According to LAK on r²SCAN geometries, an O atom (bonded to 3 Ga; 3.64 Å from the defect) at interstitial H (charge +1; as a hydroxyl; nearest metals Zn at 2.5 Å, Ga at 2.5 Å, In at 2.6 Å, In at 3.4 Å and In at 3.4 Å) in amorphous InGaZnO4 (remark: such values missed their lab check; a learned potential made the glass) has an oxygen-17 quadrupolar coupling C_Q of 4.52 MHz.